{"formula": "Cs4NaLi3Se4", "sg": "#121", "xc": "PBEsol", "static permittivity": 9.6}
{"formula": "K2Tl2SeS3", "sg": "Fmm2", "xc": "r2SCAN", "static permittivity": 11.0}
{"formula": "Na2CaPbCl6", "sg": "#146", "xc": "PBEsol", "static permittivity": 8.5}
{"formula": "Rb2AlH5", "sg": "#123", "case": "on the lattice of Cs2AlH5", "xc": "PBEsol", "static permittivity": 10.2}
{"formula": "Li2CaI4", "sg": "#12", "xc": "PBEsol", "static permittivity": 6.3}
{"formula": "Na2InSbI3Br3", "sg": "P1", "xc": "PBEsol", "remark": "doubtful", "static permittivity": 20.9}
{"formula": "Sr4YSc7O16", "sg": "#6", "case": "at 4 GPa", "xc": "r2SCAN", "static permittivity": 17.4}
{"formula": "KAuICl", "sg": "#160", "xc": "PBEsol", "static permittivity": 4.1}